First-principles data

unpassivated Ge(100) reconstructed into asymmetric dimers with p(2×2) periodicity, band of the N-C stretch of CH3 bonded to N (mixed with the N-C stretch of CH2 bonded to C and N; rock of CH3 bonded to C; the highest in wavenumber of 3 such; one mode per cell) at the reacting site after the step Hf(NEtMe)4 → Hf(NEtMe)3* + NEtMe*, simulation cell of 1.3 nm² | rev-vdW-DF2 (remark: the product may have lower forms) | mean length of the stretching bonds: 1.447 Å
a-In–Ga–Zn–O with cation ratio In:Ga:Zn = 4:1:1, H atom (neighbours Ga at 1.79 Å (which has 4 O), In at 1.84 Å (5 O); nearest O at 2.47 and 2.49 Å) at an O vacancy with one H 4.2 Å away (charge 0; as H on metal; the missing O was bonded to 1 In and 2 Ga; the metals nearest to the vacant site are In at 1.9 Å, Zn at 2.0 Å, In at 2.4 Å, In at 2.5 Å and Ga at 3.4 Å) | LAK on r²SCAN geometries (remark: a learned potential made the glass; the structure isn't a minimum in HSE06; this form is never the stable one in HSE06) | net s spin on the atom (in its PAW sphere): 0.002 electrons
gas-phase abstraction Cu(dmap)2 + CH3 → Cu(CH3N(CH3)CHCH(CH3)O)(dmap) + CH4, dmap: 1-dimethylamino-2-propoxide | ωB97M-V//ωB97X-D3(BJ) | Eckart tunneling factor at the highest transition state (100 °C): 1.2 | Eckart tunneling factor at the highest transition state (200 °C): 1.1 | Eckart tunneling factor at the highest transition state (300 °C): 1.1 | Eckart tunneling factor at the highest transition state (400 °C): 1.1
amorphous GeS2, reaction Ge-S + HCl → Ge-Cl + H-S of one molecule with one Ge-S bond, at one 2.21 Å bond picked as typical, with the attacked Ge bonded to 4 S, and the leaving S to 2 Ge at an angle of 98° to the bond | PBE0-D3(BJ) on r²SCAN+rVV10 geometries (remark: barely checked against measurements; a learned potential made the glass; probably about 0.2 eV too low, to judge by coupled cluster on molecules; leaves out any barrier to the bond's final parting) | transition-state energy (relative to the free gas and the empty glass): 1.17 eV | activation barrier (from the molecule's lowest state beside the bond): 1.01 eV
amorphous In-Zn mixed oxide with a molar In-to-Zn ratio of 1:3, O atom (of a hydroxyl; neighbours Zn at 1.94 Å (which has 4 O), Zn at 2.14 Å (5 O), In at 2.45 Å (4 O); H at 0.977 Å; 0.98 Å from the defect) at interstitial H (charge -1; as a hydroxyl; nearest metals Zn at 2.4 Å, Zn at 2.9 Å, In at 2.9 Å, Zn at 2.9 Å and In at 3.0 Å) | DFT (r2SCAN) (remark: not checked against measurements; a learned potential made the glass; it may ionize in a larger cell; metals trap two of the electrons, and in HSE06 such forms are almost never as stable as charge +1; includes a lasting rearrangement of the glass; without the cell's charged background, about 0.2 eV higher per unit of positive charge; with the core hole its sign may differ) | initial-state O 1s binding-energy shift (relative to its element's mean in the defect-free film): 0.60 eV | initial-state O 1s binding-energy shift (relative to the same atom without the defect): 0.94 eV
gallium(III) phosphide, Nb-for-Ga substitution, net spin moment: 1 μB for charge +1, 2 μB for charge 0 | hybrid DFT (HSE06) (remark: such barriers missed their lab check, and real ones can be far lower) | Marcus capture barrier (hole capture at charge 0): 0.32 eV
cubic carbon (space group Fd-3m), substitutional Be atom complexed with a substitutional O atom, charge 0, atom: Be with 3 C at 1.63 Å and 1 O at 1.68 Å, part of the defect | r²SCAN ΔSCF (remark: such values missed their lab check, which had only other elements; one k-point can split like atoms by about 0.3 eV) | core-level Be 1s binding-energy shift (relative to Be on C's site at charge -2): 3.50 eV
amorphous Ga-Zn mixed oxide with a molar Ga-to-Zn ratio of 5:1, Ga atom (bonded to 4 O; 3.36 Å from the defect) at an O vacancy with one H 2.4 Å away (charge -1; as H on metal; the missing O was bonded to 3 Ga; the metals nearest to the vacant site are Ga at 1.5 Å, Ga at 1.7 Å, Ga at 2.1 Å, Ga at 3.1 Å and Zn at 3.4 Å) | HSE06 on r²SCAN geometries (remark: such values missed their lab check; a learned potential made the glass; metals trap two of the electrons) | quadrupole coupling C_Q of ⁷¹Ga: 7.7 MHz
reaction 5 Mo((CH3)3CN)2(N(CH3)2)2(g) + 3 SiH4(g) → Mo5Si3(s) + 10 CH3C(CH2)CH3(g) + 20 HCN(g) + 31 H2(g) | ωB97M(2) with measured sublimation enthalpies and rev-vdW-DF2's formation energy of the solid (remark: the same calculation in ωB97M-V missed its lab check) | reaction enthalpy at 298 K: 28.89 eV
initially clean buckled-dimer Si(100)-p(2×2) with 13.5 F atoms added per nm², one impact of a neutral 50 eV Ar atom, incident at 30° from the normal, on a line that passes 1.53 Å from F 1.0 Å above the top and 1.74 Å from F 0.9 Å above the top, slab at 0 K | RPBE on r²SCAN geometries (remark: not checked against measurements; a longer run might end differently; one trajectory, not a mean) | lasting energy change (of the relaxed slab and whatever left it, at rest, over the untouched slab and the free projectile): 5.03 eV
Ni3Si (space group Pm-3m), Cu migration by the vacancy mechanism, on Ni's site, paired with a vacancy of Ni | DFT (r2SCAN) (remark: not checked against measurements) | solute-vacancy binding energy (positive if they attract): 0.08 eV
bare cubic TaN(100), distorted, surface N atom (bonded to 5 Ta, and to Si of the adsorbate; 0.5 Å below the adsorbate-free surface's top heavy atom) beside intact adsorbed trisilylamine, coverage 0.65 per nm² | r²SCAN+rVV10 (remark: the thin slab distorts; the surface is metastable, as it has a lower form; at best metastable, as a reacted form is lower; a bond of the surface opens) | shortest bond length N-Ta: 2.28 Å | longest bond length N-Ta: 2.40 Å | bond length N-Si (to the adsorbate): 1.76 Å
InGaZnO4, recoiling O atom, layered, Ga/Zn-ordered structure, axes b < a < c, bonded to 2 Ga and 2 Zn, 182-atom cell at 0 K, kicked along [0.39 -1 -0.17], 62° from pointing at a bonded neighbour, on a line that passes 0.5 Å from the O atom 4.2 Å ahead | r²SCAN molecular dynamics | greatest kinetic energy of any other atom (after a recoil of 11.9 eV): 0.8 eV | greatest kinetic energy of any other atom (after a recoil of 13.1 eV): 0.6 eV
(0001)-oriented α-Al2O3 with its surface hydroxylated to 15.3 bridging OH per nm², C atom (in a molecule with no bond to the surface; bonded to 2 H, O and C) of intact adsorbed SiMe3(OEt), adsorption density 0.73 nm⁻² | r²SCAN ΔSCF on r²SCAN+rVV10 geometries (remark: not checked against measurements) | core-level C 1s binding-energy shift (relative to C bonded to 2 H, O and C in gaseous SiMe3(OEt)): -0.78 eV | initial-state part of the C 1s shift (relative to C bonded to 2 H, O and C in gaseous SiMe3(OEt)): 0.07 eV | final-state (screening) part of the C 1s shift (relative to C bonded to 2 H, O and C in gaseous SiMe3(OEt)): -0.85 eV
reactant complex (RC) for IrCl(CO)3 + HN(CH3)2 → Ir(N(CH3)2)(CO)3 + HCl (protolysis, gas phase), spin multiplicity 1 | PBE0-D3(BJ)//ωB97X-D3(BJ) (remark: not checked against measurements) | enthalpy at 298 K relative to the separated reactants: -39.9 kJ/mol
a single W adatom at a close-packed step of Ta(110) | RPBE (remark: the same calculation in r2SCAN+rVV10 missed its lab check on barriers) | hopping barrier on the upper terrace: 0.717 eV | hopping barrier along the step's foot: 0.663 eV | barrier for descending the step by a hop, from its upper edge: 2.334 eV | Ehrlich-Schwoebel barrier by a hop (descent saddle less terrace saddle): 1.502 eV | barrier for descending the step by exchange, from its upper edge: 0.336 eV | Ehrlich-Schwoebel barrier by exchange (descent saddle less terrace saddle): -0.496 eV
amorphous In-Ga oxide (In:Ga = 1:1), metal with a share of the trapped electrons at interstitial H (charge -1; with two electrons trapped on metals) | r²SCAN ΔSCF (remark: not checked against measurements; a learned potential made the glass; some sites may ionize in a larger cell; most sites include a lasting rearrangement of the glass; most sites are probably less stable than at charge +1) | scatter (1σ) of the core-level Ga 2p binding-energy shift (over 11 sites where that is Ga): 0.32 eV
a 3-atom Pt cluster on bare NiAl(110), lowest form found, unreacted with the surface | r²SCAN+rVV10 (remark: this method missed its lab check) | binding energy per atom against isolated adatoms (positive if bound): 0.16 eV | energy to detach one atom as an isolated adatom: 0.33 eV | energy per atom relative to the bulk metal: 0.25 eV | binding energy per atom against free atoms (positive if bound): 5.86 eV
gas-phase dissociative electron attachment e⁻ + PPhCl2 → PCl2⁻ + Ph | CCSD(T)//ωB97X-D3(BJ) (remark: not checked against measurements) | thermochemical threshold energy at 0 K: 1.83 eV
BN (space group F-43m), Pt on B's site | DD-RSH-CAM (remark: not converged with the cell's size; spin-orbit coupling matters here, and is left out; less sure for a partly filled d or f shell) | transition level above valence band (-2/-3): 6.12 eV | transition level below conduction band (-2/-3): 0.42 eV
amorphous In-Zn mixed oxide with a molar In-to-Zn ratio of 2:1, O atom (bonded to 2 In and 1 Zn; to 3 In and 1 Zn without the defect; 3.45 Å from the defect) at an O vacancy holding two H (charge +2; as one H on metal and a hydroxyl; the missing O was bonded to 4 In; nearest metals In at 1.9 Å, In at 2.4 Å, In at 2.5 Å, In at 2.9 Å and Zn at 3.5 Å) | DFT (r2SCAN) (remark: such values missed their lab check; a learned potential made the glass) | quadrupole coupling C_Q of ¹⁷O: 3.60 MHz | field-gradient asymmetry η: 0.45
AuAl2 (space group Fm-3m), Nb on Al's site | DFT (r2SCAN) | Bader charge of Nb: 1.29 e | magnetic moment of Nb: 0 μB | relaxation volume: 5.3 Å³ | shortest Nb-Au distance: 2.64 Å | shortest Nb-Al distance: 3.02 Å
H interstitial in amorphous Ga-Sn-O (Ga:Sn = 1:1), defect charge -1, Sn–H bond of 1.69 Å, H to nearest O 2.11 Å | DFT (r2SCAN) (remark: a learned potential made the glass; this method's wavenumbers just missed their lab check) | highest harmonic wavenumber of H: 2046 cm-1 | Bader charge of H: -0.33 e
amorphous In-Ga-Zn oxide (In:Ga:Zn = 3:2:1), In atom (bonded to 5 O; to 6 O without the defect; 2.42 Å from the defect) at an O vacancy (charge 0; the missing O was bonded to 1 In, 1 Ga and 2 Zn; nearest metals Ga at 1.7 Å, Zn at 2.0 Å, In at 2.4 Å, Zn at 2.5 Å and Ga at 3.2 Å) | DFT (r2SCAN) (remark: such values missed their lab check, which had only other elements; a learned potential made the glass) | quadrupole coupling C_Q of ¹¹⁵In: -151 MHz | field-gradient asymmetry η: 0.77
monoclinic hafnium dioxide (space group P2_1/c), Sn-for-Hf substitution complexed with an O interstitial, charge +1, spin 1/2, about C1 symmetry, nucleus: O with 3 Hf at 2.03 to 2.11 Å, 4.65 Å from the atom with the most spin | DD-PBE0 on HSE06 geometries | isotropic ¹⁷O hyperfine coupling a: -2.94 MHz | axial ¹⁷O hyperfine coupling b (A∥ = a + 2b): -2.59 MHz | quadrupole coupling eQVzz/h of ¹⁷O: -0.80 MHz | net spin on the atom (in its Voronoi cell): 0.014 electrons
overall reaction W(C6H6)2(g) + 9 CH3OH(g) → W(s) + 9 CO(g) + 12 CH4(g) | RPBE//rev-vdW-DF2 (remark: this method missed its lab check, putting depositions too far uphill) | electronic reaction energy: -4.00 eV | reaction free energy with each gas at 1 bar (200 °C): -12.64 eV | reaction free energy with each gas at 1 bar (300 °C): -14.19 eV | reaction free energy with each gas at 1 bar (400 °C): -15.72 eV
O3 on Rh(100) | rev-vdW-DF2 (remark: a stray imaginary mode, so a lower structure may lie near; some starts fell apart, so it may be short-lived) | shortest bond from adsorbate O to surface Rh: 2.01 Å | O-O bond length within the adsorbate: 1.48 Å
cubic trimolybdenum silicide (space group Pm-3n), Cl_i diffusion | PBEsol on rescaled r²SCAN geometries (remark: not checked against measurements; one hop wasn't confirmed by a DFT saddle, so a barrier may be higher) | migration barrier for diffusion in three dimensions (without zero-point energy): 0.19 eV | migration barrier for diffusion in three dimensions (with zero-point energy from r2SCAN): 0.17 eV
gas-phase oxidative addition Ru(Me-amd)2(CO) + N2H4 → Ru(Me-amd)2(NH2)2(CO), Me-amd: N,N'-dimethylacetamidinate | r²SCAN-D4//ωB97X-D3(BJ) (remark: the same calculation in ωB97M-V missed its lab check on transition metals' reaction enthalpies; a species has a lower, rearranged form) | reaction enthalpy at 298 K: -50.7 kJ/mol
silyl-transfer reaction CoCl2 + SiH2Cl2 → Co(SiHCl2)Cl + HCl in the gas phase | transition-state theory with Eckart tunneling on ωB97M-V//ωB97X-D3(BJ) (remark: not checked against measurements) | log10 of the rate constant in cm³ molecule⁻¹ s⁻¹ (100 °C, high-pressure limit): -30.9 | log10 of the rate constant in cm³ molecule⁻¹ s⁻¹ (200 °C, high-pressure limit): -27.1 | log10 of the rate constant in cm³ molecule⁻¹ s⁻¹ (300 °C, high-pressure limit): -24.5 | log10 of the rate constant in cm³ molecule⁻¹ s⁻¹ (400 °C, high-pressure limit): -22.7
ferroelectric o-phase (Pca21) Hf0.5Zr0.5O2 (001) layer between two grounded Mo (110) contacts, N = 8 cation planes, ordered alloy, bcc Mo electrodes strained to the film, abrupt, single domain, P zero in cubic fluorite, top interface with a complete Nb outermost cation layer and 1/2 added O per outermost cation, P pointing toward the bottom interface | r²SCAN+rVV10 (remark: not checked against measurements) | shift of the top interface's electron barrier from the stoichiometric interface's: 0.52 eV
gaseous Zr(NCO)(NMe2)3, name: tris(dimethylamido)(isocyanato)zirconium | binary-encounter-Bethe (BEB) theory on G0W0 levels//ωB97X-D3(BJ) (remark: not checked against measurements) | peak total electron-impact ionization cross section: 35.5 Å² | electron energy at the peak of the ionization cross section: 76 eV